r²SCAN gives an extra Ru atom in amorphous SiOₓ with x = 1.5 (charge +2, mean over cells' lowest sites) (remark: this method missed its lab check; the glass is a bond-switching model) a nearest-neighbour distance from Ru of 2.21 Å.